DFT results

* Al2O3 (amorphous, bare surface), F atom (bonded to Al of the surface) of reacted CF2 (split into CF (on Al and O) and F (on Al)), θ = 0.90 nm⁻²: r2SCAN ΔSCF on r2SCAN+rVV10 geometries (remark: its lab check passed, but had no case like this; one small patch, and a learned potential made the glass; other products may be lower) F 1s BE (vs. E_vac of the adsorbate-free surface, one-point calibration to experiment) 690.25 eV
* dimerized Si(100) (2×1) with a monolayer of F, one on each dimer atom, F atom (in C4F5; bonded to C; F-C 1.35 Å) of reacted hexafluorobutadiene (split into C4F5 (on Si) and F (on Si)), θ = 0.85 nm⁻²: r2SCAN ΔSCF on r2SCAN+rVV10 geometries (remark: its lab check passed, but had no case like this; other products may be lower) F 1s BE (vs. E_vac of the adsorbate-free surface, one-point calibration to experiment) 692.84 eV
* H/Si0.5Ge0.5(100)-(2×1) with two H per dimer, one on each atom, F atom (in F3S; bonded to S; F-S 1.59 Å) of reacted SF4 (split into F3S (on Ge) and F (on Si)), θ = 0.82 nm⁻²: HSE06 ΔSCF on r2SCAN+rVV10 geometries (remark: its lab check passed, but had no case like this; one random arrangement of the alloy; other products may be lower; less sure, as electrons probably drifted into a level that the hole pulls down) F 1s BE (vs. E_vac of the adsorbate-free surface, one-point calibration to experiment) 691.02 eV
* fluorinated wurtzite ZnO(10-10), with 11.9 F per nm², F atom (bonded to Zn of the surface) of reacted ClF3 (split into ClF2 (on O and Zn) and F (on Zn)), coverage 0.75 per nm²: HSE06 ΔSCF on r2SCAN+rVV10 geometries (remark: its lab check passed, but had no case like this; the surface is metastable, as it has a lower form; other products may be lower) F 1s BE (vs. E_vac of the adsorbate-free surface, one-point calibration to experiment) 690.14 eV